{"compound": "rhombohedral La2Se3", "space_group": "R-3c, #167", "method": "SOGGA", "volume [Å3/atom]": 32}
{"compound": "tetragonal Ir5Ni", "space_group": "P4/mmm, #123", "system": "+1% biaxial strain in the (110) plane", "method": "BEEF-vdW", "volume [Å3/atom]": 14}
{"compound": "rhombohedral Na4BaSb2", "space_group": "R-3m, #166", "method": "r2SCAN+D4", "volume [Å3/atom]": 31}
{"compound": "tetragonal MnGaSi", "space_group": "I4/mmm, #139", "system": "-2% biaxial strain in the (001) plane", "method": "HSE06", "volume [Å3/atom]": 13}
{"compound": "tetragonal V8Au", "space_group": "I4/mmm, #139", "system": "+2% biaxial strain in the (001) plane", "method": "HSE12", "volume [Å3/atom]": 14}
{"compound": "orthorhombic V3SnO8", "space_group": "Immm, #71", "method": "MACE-MPA-0 (machine-learned potential)", "volume [Å3/atom]": 11}
{"compound": "ZnCd3STe3", "space_group": "R3m", "method": "TM", "volume [Å3/atom]": 30}
{"compound": "orthorhombic ordered Ba0.75Sr0.25O", "space_group": "Cmmm, #65", "method": "MACE-MPA-0 (machine-learned potential)", "volume [Å3/atom]": 21}
{"compound": "orthorhombic RhCdIn", "space_group": "Imma, #74", "method": "MACE-MPA-0 (machine-learned potential)", "volume [Å3/atom]": 22}
{"compound": "tetragonal LaY4LiS8", "space_group": "I-4, #82", "method": "MACE-MPA-0 (machine-learned potential)", "volume [Å3/atom]": 21}
{"compound": "Cs2TaSCl5", "space_group": "I4mm", "method": "PET-MAD-S 1.6+D3(BJ) (machine-learned potential)", "volume [Å3/atom]": 30}
{"compound": "orthorhombic SnHfSi2O8", "space_group": "Cmm2, #35", "method": "PBEsol", "volume [Å3/atom]": 10}